First-principles data

compound; symmetry; system; functional; result
orthorhombic AcSi; Cmcm; -; r²SCAN; formation energy -0.6 eV per atom
tetragonal TiCo₂Ni; P4/mmm; -; r²SCAN; "shear modulus 99 GPa; Young's modulus 254 GPa"
monoclinic ScSbO₄; P2₁/c; -; r2SCAN+rVV10; "density 5.44 g/cm³; energy above competing phases -80 meV/atom; cohesive energy 5.69 eV/atom"
orthorhombic ScPt₅Ga₂; Pbam; -; r²SCAN; magnetic moment 0.0 μB per atom
GdCuO3; R-3c; -; r2SCAN+U; formation energy -2.2 eV per atom
YZrGe2; Amm2; -; r2SCAN+rVV10; magnetic moment 0.0 μB per atom
tetragonal Sr₂Bi; I-42d; -; r²SCAN; bulk modulus 23 GPa
AlCrO3; P63/mmc; -; r²SCAN; magnetic moment 0.0 μB per atom
CeTi14Sn4TcO40; P-1; -; r²SCAN; volume 11 Å³ per atom
triclinic In(TeO₄)(OH); P-1; -; r²SCAN; computed band gap 2.5 eV
garnet-type Ca₃Zn₃Te₂O₁₂; -; -; r2SCAN+rVV10; bulk modulus 125 GPa
rhombohedral Sb₈Te₃; R-3m; -; r2SCAN+D4; volume 32 Å³ per atom
Ra2OsO6; Pnnm; -; r²SCAN; magnetic moment 0.0 μB per atom
cubic Mg₆B₁₄O₂₆(SO₄); F23; -; a learned potential, on slabs that it relaxed and DFT didn't; "mean surface energy of the equilibrium shape, from slabs that a learned potential relaxed and DFT didn't 1.29 J/m²; share of the equilibrium shape on its main form of face, from slabs that a learned potential relaxed and DFT didn't 81 %; flatness of the equilibrium shape, from slabs that a learned potential relaxed and DFT didn't 1; elongation of the equilibrium shape, from slabs that a learned potential relaxed and DFT didn't 1; sphericity of the equilibrium shape, from slabs that a learned potential relaxed and DFT didn't 0.94"
Li3MgTaO5; P-1; -; GGA-PBEsol; magnetic moment 0.0 μB per atom
rhombohedral PbSn₃₂S₇F₄₈; R3; -; optB86b-vdW; magnetic moment 0.0 μB per atom
CuInTe2; P212121; (010) surface; r2SCAN+rVV10; surface energy 0.4 J/m²
tetragonal Pd₂ThS₄; I4₁/a; V(S)× defect, S-rich; r2SCAN+rVV10; formation energy 2.8 eV
In2Cr3O12; P21/c; -; r²SCAN; "shear modulus 21 GPa; Young's modulus 49 GPa"
hexagonal CaNi₄B; P6/mmm; (10-13)-oriented surface; GGA-PBEsol; surface energy 2.0 J/m²
cubic PdGeSe; P2₁3; -; r²SCAN; "density 7.62 g/cm³; cohesive energy 3.91 eV/atom"
trigonal Pt₂Al₃; P-3m1; Hᵢ defect; r²SCAN; "binding energy of one added H atom -0.80 eV; volume that one added H atom takes up 2.8 Å³; change of the cell's net moment with one H atom added 0.00 μB"
trigonal Mn₂FeRh₃; P-3m1; V(Fe)× defect; r²SCAN; change of the net moment by a vacancy -6.07 μB
hexagonal Mo₂N₃; P6₃/mcm; -; r²SCAN; volume 11 Å³ per atom